DFT results

1. Cu3As (tricopper arsenide) (Pm-3m, #221): B3LYP calculated band gap 2.31 eV
2. TiNb6Ga (Amm2, #38): HSE06 calculated band gap 0.00 eV